Simulation summary

| formula | case | functional | remark | result |
|---|---|---|---|---|
| the gas-phase reaction Zr(NMe2)3(Me-amd) → Zr(NMe2)2(Me-amd) + NMe2 | Me-amd: N,N'-dimethylacetamidinato | a collision-limit estimate on ωB97M-V//PBE0-D3(BJ) | not checked against measurements | upper bound on log10(k∞/s⁻¹) at 200 °C -18.7; upper bound on log10(k∞/s⁻¹) at 300 °C -11.9; upper bound on log10(k∞/s⁻¹) at 400 °C -7.2 |
| gas-phase reaction Hf(NMe2)3(OH) → Hf(NMe2)3 + OH | - | a collision-limit estimate on CCSD(T)//PBE0-D3(BJ) | not checked against measurements | upper bound on log10(k∞/s⁻¹) at 200 °C -44.6; upper bound on log10(k∞/s⁻¹) at 300 °C -33.9; upper bound on log10(k∞/s⁻¹) at 400 °C -26.4 |
| gas-phase reaction IrCp(vtms)(CO) → IrCp(CO) + SiMe3(vinyl) | vtms: vinyltrimethylsilane | a collision-limit estimate on PBE0-D3(BJ) | not checked against measurements; a ground state's spin is unsure | upper bound on log10(k∞/s⁻¹) at 200 °C -7.8; upper bound on log10(k∞/s⁻¹) at 300 °C -2.8; upper bound on log10(k∞/s⁻¹) at 400 °C 0.8 |
| gas-phase reaction ZnCl(OtBu) → Zn(OtBu) + Cl | - | a collision-limit estimate on PBE0-D3(BJ) | not checked against measurements | upper bound on log10(k∞/s⁻¹) at 200 °C -30.8; upper bound on log10(k∞/s⁻¹) at 300 °C -22.5; upper bound on log10(k∞/s⁻¹) at 400 °C -16.7 |
| gas-phase reaction AuMe(SMe2) → AuMe + Me2S | - | a collision-limit estimate on PBE0-D3(BJ) | not checked against measurements | upper bound on log10(k∞/s⁻¹) at 200 °C 2.2; upper bound on log10(k∞/s⁻¹) at 300 °C 4.8; upper bound on log10(k∞/s⁻¹) at 400 °C 6.6 |
| gas-phase reaction GaCl2(OiPr) → GaCl2 + OiPr | - | a collision-limit estimate on ωB97M(2)//PBE0-D3(BJ) | not checked against measurements | upper bound on log10(k∞/s⁻¹) at 200 °C -22.0; upper bound on log10(k∞/s⁻¹) at 300 °C -14.8; upper bound on log10(k∞/s⁻¹) at 400 °C -9.7 |
| gas-phase reaction MgCp(hmds) → MgCp + hmds | hmds: bis(trimethylsilyl)amido | a collision-limit estimate on r2SCAN-D4//PBE0-D3(BJ) | not checked against measurements | upper bound on log10(k∞/s⁻¹) at 200 °C -21.9; upper bound on log10(k∞/s⁻¹) at 300 °C -14.6; upper bound on log10(k∞/s⁻¹) at 400 °C -9.6 |
| the gas-phase reaction [MoCl5]2 → 2 MoCl5 | - | a collision-limit estimate on CCSD(T)//PBE0-D3(BJ) | not checked against measurements; a ground state's spin is unsure; at the collision or kT/h limit | upper bound on log10(k∞/s⁻¹) at 300 °C 13.1 |
| the gas-phase reaction Ge(OH)3 → Ge(OH)2 + OH | - | a collision-limit estimate on PBE0-D3(BJ) | not checked against measurements | upper bound on log10(k∞/s⁻¹) at 200 °C -5.8; upper bound on log10(k∞/s⁻¹) at 300 °C -1.9; upper bound on log10(k∞/s⁻¹) at 400 °C 0.8 |
| the gas-phase reaction GaMe2(NH2) → GaMe(NH2) + Me | - | a collision-limit estimate on ωB97M-V//PBE0-D3(BJ) | not checked against measurements | upper bound on log10(k∞/s⁻¹) at 200 °C -17.1; upper bound on log10(k∞/s⁻¹) at 300 °C -10.9; upper bound on log10(k∞/s⁻¹) at 400 °C -6.6 |
| gas-phase reaction Zr(OMe)3(OiPr) → Zr(OMe)3 + OiPr | - | a collision-limit estimate on PBE0-D3(BJ) | not checked against measurements | upper bound on log10(k∞/s⁻¹) at 200 °C -30.7; upper bound on log10(k∞/s⁻¹) at 300 °C -21.8; upper bound on log10(k∞/s⁻¹) at 400 °C -15.5 |
| gas-phase reaction Sc(OMe)3 → Sc(OMe)2 + OMe | - | a collision-limit estimate on ωB97M(2)//PBE0-D3(BJ) | not checked against measurements | upper bound on log10(k∞/s⁻¹) at 200 °C -33.8; upper bound on log10(k∞/s⁻¹) at 300 °C -24.7; upper bound on log10(k∞/s⁻¹) at 400 °C -18.3 |
| gas-phase reaction GaF3(NH3) → GaF3 + NH3 | - | a collision-limit estimate on CCSD(T)//PBE0-D3(BJ) | not checked against measurements | upper bound on log10(k∞/s⁻¹) at 200 °C 0.0; upper bound on log10(k∞/s⁻¹) at 300 °C 3.0; upper bound on log10(k∞/s⁻¹) at 400 °C 5.0 |
| the gas-phase reaction AgCl(py) → AgCl + pyridine | py: pyridine | a collision-limit estimate on ωB97M(2)//PBE0-D3(BJ) | not checked against measurements | upper bound on log10(k∞/s⁻¹) at 200 °C 2.3; upper bound on log10(k∞/s⁻¹) at 300 °C 5.0; upper bound on log10(k∞/s⁻¹) at 400 °C 6.9 |
| gas-phase reaction Ga(vinyl)Cl2 → GaCl2 + vinyl | - | a collision-limit estimate on r2SCAN-D4//PBE0-D3(BJ) | not checked against measurements | upper bound on log10(k∞/s⁻¹) at 200 °C -16.4; upper bound on log10(k∞/s⁻¹) at 300 °C -10.2; upper bound on log10(k∞/s⁻¹) at 400 °C -5.9 |
| the gas-phase reaction Ti(CF3)(NMe2)3 → Ti(NMe2)3 + CF3 | - | a collision-limit estimate on ωB97M(2)//PBE0-D3(BJ) | not checked against measurements | upper bound on log10(k∞/s⁻¹) at 200 °C -15.5; upper bound on log10(k∞/s⁻¹) at 300 °C -9.4; upper bound on log10(k∞/s⁻¹) at 400 °C -5.1 |